Computed values

Compound; Space group; Theory; Remark; Result
Fe2Sb2O7; C2/m; PET-OMat-S (machine-learned potential); "not the ground state; doubtful: it relaxed to a cell whose proportions differ from the given one's by over 8%"; bulk modulus B 70 GPa
ordered Sc0.6In0.4N; R-3m; DFT (PBEsol); -; "orientationally averaged effective hole mass (harmonic average) 0.403 m_e; isotropic shear modulus μ (Hill approximation) 118.8 GPa; modulus of elasticity (Hill average) 297.3 GPa; elastic stiffness coefficient c11 395.5 GPa; elastic stiffness coefficient c12 113.2 GPa"